Computed values

* rhombohedral Sn2Ge3SeTe4 (R3m, #160): rVV10 E_form -0.23 eV atom⁻¹